crystal, symmetry, functional, remark, energy of mixing from CuHg2BSe4 and CuZn2BSe4 in the I-4 structure [meV/atom]
Cu2ZnHg3B2Se8, C2, BEEF-vdW, doubtful: it includes the strain energy of another functional's geometry, -0.774